{"formula": "TiN(111) with a mixed O/OH termination (O:OH = 2:1) filling all sites of the next N layer", "case": "surface O atom (bonded to 3 Ti; 0.1 Å below the adsorbate-free surface's top heavy atom) beside reacted 1,3-dimethylimidazol-2-ylidene (turned into C5H9N2 (with H from the slab, with no bond to the surface)), θ = 1.08 nm⁻²", "xc": "r2SCAN on r2SCAN+rVV10 geometries", "remark": "an idealized termination; other products may be lower; the hole is probably overscreened in this small cell", "final-state Bader charge of O, including the core-hole charge [e]": -0.81}
{"formula": "gas-phase reaction ZnMe(OtBu) → ZnMe(OH) + Me2C=CH2", "xc": "CCSD(T)//PBE0-D3(BJ)", "remark": "not checked against measurements", "reaction enthalpy at 298 K [kJ mol⁻¹]": 60.9}
{"formula": "SiN:H (Si-rich, amorphous, H content 13 at.%, model Si52N56H16)", "case": "reaction Si-H + H2O → Si-OH + H2 of one molecule with one Si-H bond, at one 1.49 Å bond picked as typical, with the attacked Si bonded to 1 H, 1 N and 2 Si, and the leaving H to 1 Si", "xc": "r2SCAN on r2SCAN+rVV10 geometries", "remark": "barely checked against measurements; the glass is a bond-switching model; probably about 0.2 eV too low, to judge by coupled cluster on molecules", "energy of the activated complex relative to the free gas and the bare glass [eV]": 1.73, "activation barrier ΔE‡ referenced to the molecule's most stable precursor state at the bond [eV]": 2.25}
{"formula": "gaseous AlF(NH2)⁺", "case": "singlet, cation of: amidofluoroaluminium", "xc": "ωB97X-D3(BJ)", "Al-F internuclear distance [Å]": 1.601, "Al-N internuclear distance [Å]": 1.704, "∠F–Al–N [°]": 180}
{"formula": "gas-phase reaction Ti(NMe2)3(NEt2) → Ti(NHEt)(NMe2)3 + C2H4", "xc": "transition-state theory on r2SCAN-D4//PBE0-D3(BJ)", "remark": "not checked against measurements", "log10 of the high-pressure-limit rate constant in s⁻¹ at 200 °C": -15.8, "log10 of the high-pressure-limit rate constant in s⁻¹ at 300 °C": -10.8, "log10 of the high-pressure-limit rate constant in s⁻¹ at 400 °C": -7.2}
{"formula": "Rh(CH2CHCH2)2(ads) → Rh(CH2CHCH2)(ads) + CH2CHCH2(ads) on Rh(111)", "xc": "rev-vdW-DF2", "stretched Rh-C bond length in the TS geometry (bond breaking) [Å]": 2.79, "magnitude of the imaginary vibrational wavenumber at the saddle point, slab kept rigid [cm-1]": 67, "net atomic Bader charges summed over the adsorbate in the transition state [e]": -0.02, "zero-point energy correction to the forward activation energy [eV]": 0.00}
{"formula": "α-cristobalite SiO2(101) with 4.9 single silanols per nm²", "case": "reaction O-Si(OEt)3* + H → O-Si(OEt)2(OCHMe)* + H2 (hydrogen abstraction by a radical; following O-H* + Si(OEt)4 → O-Si(OEt)3* + EtOH; the grafted Si is bonded to one O of the surface), 1.63 nm² cell", "xc": "r2SCAN+rVV10", "E_HOMO − E_vac of the slab after the reaction step with any gaseous product removed [eV]": -4.49, "lowest unoccupied eigenvalue of the final-state slab (E_vac = 0, any gas-phase product removed) [eV]": -1.42, "change in slab dipole per cell along the outward normal from before to after the step, once any volatile product has left [e Å]": -0.13}
{"formula": "substrate-free ZrO2 film 5 cation layers thick, cut parallel to the (111) plane of the cubic Fm-3m crystal", "case": "2 H2O adsorbed on each surface per 45 Å² cell", "xc": "r2SCAN+rVV10", "remark": "not checked against measurements; the film left that phase as it relaxed, and what it became depends on the search; sensitive to the arrangement of H", "average bond length d_avg in cation layer 1 counted from the side where the vacuum level is higher [Å]": 2.131, "average bond length d_avg in cation layer 2 counted from the side where the vacuum level is higher [Å]": 2.140, "average bond length d_avg in cation layer 3 counted from the side where the vacuum level is higher [Å]": 2.147, "average bond length d_avg in cation layer 4 counted from the side where the vacuum level is higher [Å]": 2.148, "average bond length d_avg in cation layer 5 counted from the side where the vacuum level is higher [Å]": 2.149}
{"formula": "diamond cubic Si", "case": "(H_i–Au_Si) defect complex, spin magnetic moments of 1 and 2 μB in charge states +1 and 0, respectively", "xc": "r2SCAN meta-GGA", "remark": "the spin is unsure; such values missed their lab check", "relaxation energy in charge state +1, from the equilibrium geometry of charge state 0 [eV]": 0.04, "S_HR in charge state +1, from the geometry of charge state 0": 2.1, "effective vibrational energy ħΩ of the charge +1 state along the +1/0 configuration coordinate [meV]": 20, "relaxation energy in charge state 0, from the equilibrium geometry of charge state +1 [eV]": 0.06, "S_HR in charge state 0, from the geometry of charge state +1": 3.0, "effective vibrational energy ħΩ of the charge 0 state along the +1/0 configuration coordinate [meV]": 21}
{"formula": "OH-terminated amorphous HfO2 (6.7 OH nm⁻²)", "case": "(tert-butyl)phosphine adsorbed, 1.19 nm² surface unit cell", "xc": "optB88-vdW//r2SCAN+rVV10", "remark": "not checked against measurements; one patch of a glass that a learned potential made", "molecular adsorption energy (negative if bound) [eV]": -1.08}
{"formula": "reaction [VO2(H2O)4]⁺ ⇌ [VO(OH)3] + 2 H2O + H⁺ in aqueous solution", "xc": "ωB97M-V/SMD//B3LYP-D4 with 12 explicit outer waters", "remark": "this method missed its lab check; the method's mean absolute error on like measurements is 1.6 log units", "−log₁₀ K_a (T = 25 °C)": 1.1, "standard reaction Gibbs energy at 25 °C [kJ mol⁻¹]": 6.1}
{"formula": "ZrO2 in the polar orthorhombic phase (space group Pca2_1, No. 29) with uncompensated V_O on 4.69% of O sites", "case": "homogeneous switching, Pca2_1 → Pbcm → Pca2_1 with O crossing the cation planes, stress-free Zr32O61 cell", "xc": "HSE06 on r2SCAN+rVV10 geometries", "remark": "not checked against measurements", "activation barrier for ferroelectric switching [meV per formula unit]": 137.4}
{"formula": "reaction Cu(acac)2* → Cu(CH3C(O)CHC(CH2)O)(acac)* + H* on Al-terminated θ-CuAl2(001) precovered with 1.1 acac per nm²", "case": "1.83 nm² cell, acac: acetylacetonate", "xc": "optB88-vdW//rev-vdW-DF2", "remark": "the same calculation in rev-vdW-DF2 missed its lab check on clean surfaces' barriers; the clean surface's value is doubtful", "transition-state energy relative to that on the clean surface, both referenced to the gas phase [eV]": -0.57}
{"formula": "Cu diffusion along the (11-21)[1-100] symmetric tilt grain boundary in hcp Ru", "xc": "DFT (PBEsol)", "remark": "the same calculation in r2SCAN missed its lab check", "Q ∥ [1-100] (incl. any defect formation) [eV]": 3.43, "Q ∥ [11-2-6] (incl. any defect formation) [eV]": 3.43, "change in diffusion activation energy from bulk to boundary (direction of lowest activation energy) [eV]": -1.59, "effective boundary activation energy with segregation, Q_gb + E_seg, minus the bulk activation energy (lowest-Q direction) [eV]": -2.15}
{"formula": "isolated system of one neutral antimony atom and one neutral lutetium atom", "case": "positive sign corresponds to δ+ on Lu, lowest electronic state obtained", "xc": "scalar-relativistic r2SCAN", "dipole at 0.9 Å internuclear separation [D]": 5.73, "dipole at 1 Å internuclear separation [D]": 5.60, "dipole at 1.1 Å internuclear separation [D]": 5.37, "dipole at 1.2 Å internuclear separation [D]": 2.59, "dipole at 1.3 Å internuclear separation [D]": 2.63, "dipole at 1.4 Å internuclear separation [D]": 2.51}
{"formula": "P21/c monoclinic HfO2 doped with Zr on 75% of cation sites, dopants filling adjacent cation planes in turn, planes normal to b of the polar phase", "case": "no external stress, supercell composition Zr24Hf8O64", "xc": "DFT (PBEsol)", "remark": "not checked against measurements", "mean electronic dielectric constant": 5.22}
{"formula": "isolated system of one neutral copper atom and one neutral lanthanum atom", "case": "lowest-lying state found, measured from the free-atom dissociation limit", "xc": "scalar-relativistic Hartree-Fock", "remark": "not checked against measurements", "two-body interaction energy at 0.7 Å separation [eV]": 740.1, "two-body interaction energy at 0.8 Å separation [eV]": 439.1, "two-body interaction energy at 0.9 Å separation [eV]": 261.1, "two-body interaction energy at 1 Å separation [eV]": 158.7, "two-body interaction energy at 1.1 Å separation [eV]": 99.62, "two-body interaction energy at 1.2 Å separation [eV]": 64.15}
{"formula": "amorphous Ga-Zn-O with Ga:Zn = 5:1", "case": "O atom (of a hydroxyl; neighbours Ga at 1.86 Å (which has 4 O), Zn at 2.15 Å (4 O); H at 0.972 Å; 0.97 Å from the defect) at interstitial H (charge -1; as a hydroxyl; nearest metals Ga at 2.3 Å, Zn at 2.8 Å, Ga at 3.0 Å, Ga at 3.1 Å and Ga at 3.1 Å)", "xc": "r2SCAN meta-GGA", "remark": "such values missed their lab check; a learned potential made the glass; metals trap two of the electrons, and in HSE06 such forms are almost never as stable as charge +1; the sign means little, as η is near 1", "electric quadrupole coupling constant C_Q of the O-17 nucleus [MHz]": -6.97, "electric field gradient asymmetry parameter": 0.96}
{"formula": "CH2CH dissociation into CH2 and CH on the Ni-terminated (100) surface of δ-Ni2Si (lattice axes b < a < c)", "xc": "optB88-vdW//rev-vdW-DF2", "remark": "not checked against measurements", "reaction energy with each species adsorbed separately [eV]": 0.81}
{"formula": "gaseous ZnEt(OMe)", "case": "name: ethyl(methoxo)zinc", "xc": "r2SCAN-D4//ωB97X-D3(BJ)", "remark": "not checked against measurements; the ion is at best metastable", "adiabatic electron affinity E_ea [eV]": 0.00, "VDE of the anion [eV]": 0.82}
{"formula": "perovskite BaTiO3:Zr (5 Zr_Ti per 8 f.u.)", "case": "one quasi-random cell, stress-free, space group Amm2", "xc": "HSE06 on r2SCAN+rVV10 geometries", "remark": "not checked against measurements; functionals give different space groups", "computed energy band gap [eV]": 4.24}
{"formula": "free-standing (0001) film of 12 cation layers cut from layered hexagonal (P63/mmc) AlN", "case": "pristine surface, indexed using lattice parameters 3.3, 3.3 and 4.1 Å", "xc": "HSE06 on r2SCAN+rVV10 geometries", "remark": "not checked against measurements; the k-mesh can miss a band edge", "electron affinity E_vac − E_C (bulk E_C, avg. of both faces) [eV]": 0.67}
{"formula": "a-InGaZnO4 (low density, 5.53 g/cc)", "case": "Zn atom (bonded to 3 O; to 4 O without the defect; 3.23 Å from the defect) at an O vacancy holding one H (charge -1; as H on metal; the missing O was bonded to 2 In and 1 Ga; nearest metals In at 1.4 Å, In at 2.1 Å, Ga at 2.7 Å, Ga at 3.2 Å and Zn at 3.2 Å)", "xc": "LAK on r2SCAN geometries", "remark": "such values missed their lab check; a learned potential made the glass; it may ionize in a larger cell; metals trap two of the electrons, and in HSE06 such forms are almost never as stable as charge +1", "⁶⁷Zn quadrupole coupling C_Q (eQV_zz/h) [MHz]": 50.7}
{"formula": "clean (111) surface of copper", "case": "reaction Ru(EtCp)(dmpd) → C14H19Ru* + H* (by C-H scission; Ru(EtCp)(dmpd) = (2,4-dimethylpentadienyl)(ethylcyclopentadienyl)ruthenium), 0.88 nm² surface unit cell", "xc": "optB88-vdW//r2SCAN+rVV10", "remark": "r2SCAN+rVV10 missed its lab check on barriers; crowded by its periodic images", "activation energy from the adsorbed state [eV]": 1.34, "transition-state level, with the zero of energy at the separated reactants [eV]": 0.19}
{"formula": "NbGa3", "sg": "I4/mmm", "case": "r2SCAN structure", "xc": "r2SCAN meta-GGA", "ρ₀λ product along a (constant mean free path approximation) [×10⁻¹⁶ Ω m²]": 60.8, "ρ₀λ product along c (constant mean free path approximation) [×10⁻¹⁶ Ω m²]": 43.1, "ρ_0λ from the directionally averaged conductivity in the constant-mean-free-path approximation [×10⁻¹⁶ Ω m²]": 53.5}
{"formula": "isolated system of one neutral beryllium atom and one neutral cesium atom", "case": "lowest-lying state found, measured from the free-atom dissociation limit", "xc": "scalar-relativistic MP2", "remark": "not checked against measurements", "two-body interaction energy at 1.5 Å separation [eV]": 11.14, "two-body interaction energy at 1.6 Å separation [eV]": 8.202, "two-body interaction energy at 1.8 Å separation [eV]": 4.872, "two-body interaction energy at 2 Å separation [eV]": 3.339, "two-body interaction energy at 2.2 Å separation [eV]": 2.203, "two-body interaction energy at 2.4 Å separation [eV]": 1.407}
{"formula": "amorphous In-Ga oxide (In:Ga = 1:1)", "case": "O atom (bonded to 1 In and 2 Ga; 3.05 Å from the defect) (the lower in coupling of 2 such) at an O vacancy (charge +2; the missing O was bonded to 1 In and 2 Ga; nearest metals In at 2.1 Å, Ga at 2.2 Å, Ga at 2.3 Å, Ga at 2.7 Å and Ga at 3.2 Å)", "xc": "LAK on r2SCAN geometries", "remark": "such values missed their lab check; a learned potential made the glass; includes a lasting rearrangement of the glass", "electric quadrupole coupling constant C_Q of the O-17 nucleus [MHz]": 4.41}
{"formula": "missing oxygen atom in amorphous In-Ga-Zn oxide with In, Ga and Zn in the atomic ratio 5:1:6", "case": "sample #2, 162 atoms", "xc": "HSE06 hybrid DFT", "remark": "a learned potential made the glass; not checked against measurements; the RPA puts such levels lower in energy; corrected for the glass's own relaxation", "thermodynamic (+2/0) level measured downwards from the conduction band minimum, with the site optimized separately for each charge state [eV]": -0.36}
{"formula": "Ir(CH2CHCH2)(ad) + O(ad) → Ir(ad) + CH2CH(CH2)O(ad) on Ir(211)", "xc": "harmonic transition-state theory on rev-vdW-DF2", "remark": "this method missed its lab check on barriers; the saddle is only one stage's, and another may be higher; DFT didn't follow the whole path", "log10 of the forward rate constant in s⁻¹ at 200 °C, per site at unit coverages": -13.2, "log10 of the forward rate constant in s⁻¹ at 300 °C, per site at unit coverages": -8.7, "log10 of the forward rate constant in s⁻¹ at 400 °C, per site at unit coverages": -5.5, "log10 of the reverse rate constant in s⁻¹ at 300 °C, per site at unit coverages": 3.5}
{"formula": "N substitutional at the S site of freestanding single-layer 1T-HfS2", "xc": "HSE06 hybrid DFT", "remark": "a shallow level, mostly set by the cell's size; depends on the cell's size; such values missed their lab check", "(-1/0) thermodynamic transition level above the valence band edge [eV]": 0.24, "(-1/0) thermodynamic transition level below the conduction band edge [eV]": 1.94, "defect level ε(0/-1) with respect to the vacuum level [eV]": -6.82}
{"formula": "the reaction CH3OH* → CH3* + OH* on Al/Rh-terminated RhAl(110)", "xc": "r2SCAN+rVV10//rev-vdW-DF2", "remark": "not checked against measurements", "reaction energy with each species adsorbed separately [eV]": -0.82}
{"formula": "zinc-blende InP", "sg": "F-43m, #216", "case": "vacancy-mediated N diffusion on the P sublattice, path: the lowest for long-range travel, charge +1", "xc": "DFT (PBEsol)", "migration energy [eV]": 2.25}